Formula, Space group, Case, Functional, Mean ε_trans [%]
Al5P4Sb, "R3m, no. 160", uniaxial strain ε = -0.75% along [0001], HSE06, 0.155